DFT results

Calculations on β-Ga2O3 (space group C2/m) doped with 3.2×10²¹ cm⁻³ Ta (8.33% substitution on the Ga sublattice) (periodic array of neutral dopants, site beside 6 O, at the undoped r2SCAN lattice, site symmetry m, no spin-orbit coupling) with LAK on r2SCAN geometries (remark: the same calculation in HSE06 missed its lab check; dopant states pin the Fermi level, so the carrier count is an estimate) yield an increase in the optical gap ΔE_g,opt (undoped host, rigid bands, equal electron density) of 1.498 eV, an optical effective mass of the undoped host in the rigid-band approximation at the same electron concentration of 0.513 m₀ and a bare plasma frequency ω_p of the pristine host under rigid-band n-type doping to the same carrier density of 2.30 eV.

Calculations on cubic ZnS (F-43m) with a 6.25% Br fraction on the S sublattice (1.6×10²¹ cm⁻³) (periodic array of neutral dopants, at the undoped r2SCAN lattice, no spin-orbit coupling) with HSE06 on r2SCAN geometries (remark: this method missed its lab check) yield an increase in the optical gap ΔE_g,opt (undoped host, rigid bands, equal electron density) of 1.367 eV, an optical effective mass of the undoped host in the rigid-band approximation at the same electron concentration of 0.489 m₀ and a bare plasma frequency ω_p of the pristine host under rigid-band n-type doping to the same carrier density of 2.12 eV.

With r²SCAN, we obtain for cubic ZnS (F-43m) with a 6.25% Cl fraction on the S sublattice (1.6×10²¹ cm⁻³) (periodic array of neutral dopants, at the undoped r2SCAN lattice, no spin-orbit coupling) (remark: the same calculation in HSE06 missed its lab check; the sampled k-points may miss some valleys) an optical gap widening in a charged cell of the undoped host with as many extra electrons and a uniform positive background of 1.297 eV, an optical effective mass of the undoped host with the same number of electrons added in a jellium background of 0.504 m₀ and an unscreened ω_p of the jellium-compensated pristine host at equal electron concentration of 2.09 eV.

Calculations on Cl-doped In2O3 (Ia-3, 4.8×10²⁰ cm⁻³, 1.04% of O sites substituted) (periodic array of neutral dopants, at the undoped r2SCAN lattice, no spin-orbit coupling) with r²SCAN (remark: the same calculation in HSE06 missed its lab check) yield an increase in the optical gap ΔE_g,opt (undoped host, rigid bands, equal electron density) of 0.854 eV, an optical effective mass of the undoped host in the rigid-band approximation at the same electron concentration of 0.329 m₀ and a bare plasma frequency ω_p of the pristine host under rigid-band n-type doping to the same carrier density of 1.41 eV.

Calculations on Mg-doped InSb (F-43m, 4.5×10²⁰ cm⁻³, 3.12% of In sites substituted) (periodic array of neutral dopants, at the undoped r2SCAN+rVV10 lattice, no spin-orbit coupling) with r²SCAN (remark: the same calculation in HSE06 missed its lab check) yield an optical bandgap increase with E_F lowered rigidly in the undoped host bands to give the same hole count of 0.404 eV, an optical hole mass with E_F shifted rigidly in the undoped host bands to give the same hole count of 0.375 m₀ and an unscreened intraband plasma energy ħω_p of the dopant-free host with the Fermi level rigidly shifted to the same hole density of 1.29 eV.

Calculations on MgZnO2:Nb (Pmc2₁, No. 26) with Nb substituting for 3.12% of the Mg (6.6×10²⁰ cm⁻³) (ordered alloy, periodic array of neutral dopants, at the undoped r2SCAN lattice, no spin-orbit coupling) with LAK on r2SCAN geometries (remark: the same calculation in HSE06 missed its lab check) yield an increase in the optical gap ΔE_g,opt (undoped host, rigid bands, equal electron density) of 0.746 eV, an optical effective mass of the undoped host in the rigid-band approximation at the same electron concentration of 0.441 m₀ and a bare plasma frequency ω_p of the pristine host under rigid-band n-type doping to the same carrier density of 1.44 eV.

With HSE06 on r2SCAN geometries, we obtain for the F-43m phase of GaSb with Ge-for-Sb substitution at 6.25% of the Sb positions (doping level 1.1×10²¹ cm⁻³) (periodic array of neutral dopants, at the undoped r2SCAN+rVV10 lattice, no spin-orbit coupling) (remark: this method missed its lab check) a shift of the absorption edge to higher energy of 0.599 eV, a hole Drude effective mass of 0.347 m₀ and a ħω_p of 2.09 eV.

Calculations on GaAlAs2 (P-4m2) containing 1.4×10²¹ Si atoms/cm³ in place of 12.5% of the Ga atoms (ordered alloy, periodic array of neutral dopants, at the undoped r2SCAN lattice, no spin-orbit coupling) with r²SCAN (remark: the same calculation in HSE06 missed its lab check; the sampled k-points may miss some valleys) yield an optical gap widening in a charged cell of the undoped host with as many extra electrons and a uniform positive background of 0.495 eV, an optical effective mass of the undoped host with the same number of electrons added in a jellium background of 0.365 m₀ and an unscreened ω_p of the jellium-compensated pristine host at equal electron concentration of 2.27 eV.

With r²SCAN, we obtain for InGaZnO4 (R3m) with Sc on 6.25% of the Zn sites (7.7×10²⁰ cm⁻³) (crystal with Ga and Zn in separate layers, periodic array of neutral dopants, at the undoped r2SCAN lattice, no spin-orbit coupling) (remark: the same calculation in HSE06 missed its lab check) an increase in the optical gap ΔE_g,opt (undoped host, rigid bands, equal electron density) of 1.005 eV, an optical effective mass of the undoped host in the rigid-band approximation at the same electron concentration of 0.391 m₀ and a bare plasma frequency ω_p of the pristine host under rigid-band n-type doping to the same carrier density of 1.64 eV.

Calculations on P6_3mc ZnO with a substitutional H_O concentration of 5.9×10²⁰ cm⁻³ (1.39% of O sites) (periodic array of neutral dopants, at the undoped r2SCAN lattice, no spin-orbit coupling) with TASK on r2SCAN geometries (remark: the same calculation in HSE06 missed its lab check) yield an increase in the optical gap ΔE_g,opt (undoped host, rigid bands, equal electron density) of 0.882 eV, an optical effective mass of the undoped host in the rigid-band approximation at the same electron concentration of 0.398 m₀ and a bare plasma frequency ω_p of the pristine host under rigid-band n-type doping to the same carrier density of 1.43 eV.

Calculations on γ-InSe (R3m) doped with Zn on 3.12% of the In sites (5.3×10²⁰ cm⁻³) (bulk layered crystal, periodic array of neutral dopants, site beside 3 Se and 1 In (in its layer's lower half, along z), at the undoped r2SCAN+rVV10 lattice, site symmetry 3m, no spin-orbit coupling) with r2SCAN on r2SCAN+rVV10 geometries (remark: the same calculation in HSE06 missed its lab check; another form is close in energy, and other methods may prefer it) yield an optical bandgap increase with E_F lowered rigidly in the undoped host bands to give the same hole count of 0.611 eV, an optical hole mass with E_F shifted rigidly in the undoped host bands to give the same hole count of 0.548 m₀ and an unscreened intraband plasma energy ħω_p of the dopant-free host with the Fermi level rigidly shifted to the same hole density of 1.16 eV.

Calculations on Zn-substituted Ge (Fd-3m, dopant site fraction 3.12%, dopant density 1.4×10²¹ cm⁻³) (periodic array of neutral dopants, at the undoped r2SCAN lattice, no spin-orbit coupling, conduction band edge taken at L) with TASK on r2SCAN geometries (remark: the same calculation in HSE06 missed its lab check) yield an optical bandgap increase with E_F lowered rigidly in the undoped host bands to give the same hole count of 1.384 eV, an optical hole mass with E_F shifted rigidly in the undoped host bands to give the same hole count of 0.341 m₀ and an unscreened intraband plasma energy ħω_p of the dopant-free host with the Fermi level rigidly shifted to the same hole density of 3.32 eV.

With LAK on r2SCAN geometries, we obtain for InP (F-43m) with Ca on 3.12% of the In sites (6.1×10²⁰ cm⁻³) (periodic array of neutral dopants, at the undoped r2SCAN+rVV10 lattice, no spin-orbit coupling) (remark: the same calculation in HSE06 missed its lab check) a shift of the absorption edge to higher energy of 0.334 eV, a hole Drude effective mass of 0.670 m₀ and a ħω_p of 1.12 eV.

Calculations on Ga-doped wurtzite CdSe (P6₃mc) with 6.25% of the Cd sites replaced by Ga (1.1×10²¹ cm⁻³) (periodic array of neutral dopants, at the undoped r2SCAN+rVV10 lattice, no spin-orbit coupling) with LAK on r2SCAN geometries (remark: the same calculation in HSE06 missed its lab check) yield an increase in the optical gap ΔE_g,opt (undoped host, rigid bands, equal electron density) of 1.501 eV, an optical effective mass of the undoped host in the rigid-band approximation at the same electron concentration of 0.471 m₀ and a bare plasma frequency ω_p of the pristine host under rigid-band n-type doping to the same carrier density of 1.79 eV.

With HSE06 on r2SCAN+rVV10 geometries, we obtain for γ-InSe (R3m) with Si on 6.25% of the In sites (1.1×10²¹ cm⁻³) (bulk layered crystal, periodic array of neutral dopants, site beside 3 Se and 1 In (in its layer's upper half, along z), at the undoped r2SCAN+rVV10 lattice, site symmetry 3m, no spin-orbit coupling) (remark: this method missed its lab check; another form is close in energy, and other methods may prefer it) an increase in the optical gap ΔE_g,opt (undoped host, rigid bands, equal electron density) of 1.026 eV, an optical effective mass of the undoped host in the rigid-band approximation at the same electron concentration of 0.389 m₀ and a bare plasma frequency ω_p of the pristine host under rigid-band n-type doping to the same carrier density of 1.94 eV.

Calculations on the F-43m phase of GaSb with Si-for-Sb substitution at 6.25% of the Sb positions (doping level 1.1×10²¹ cm⁻³) (periodic array of neutral dopants, at the undoped r2SCAN+rVV10 lattice, no spin-orbit coupling) with TASK on r2SCAN geometries (remark: the same calculation in HSE06 missed its lab check) yield an optical bandgap increase with E_F lowered rigidly in the undoped host bands to give the same hole count of 0.732 eV, an optical hole mass with E_F shifted rigidly in the undoped host bands to give the same hole count of 0.334 m₀ and an unscreened intraband plasma energy ħω_p of the dopant-free host with the Fermi level rigidly shifted to the same hole density of 2.13 eV.